DFT results

PBEsol predicts that a sheet of Fe2AsCl (remark: doubtful) has a vacuum work function of 5.27 eV.

MACE-MPA-0 (machine-learned potential) gives FePt2Ni [P4/mmm] (-1.2% uniaxial strain along [001]) a volume per atom of 13.8 Å³/atom.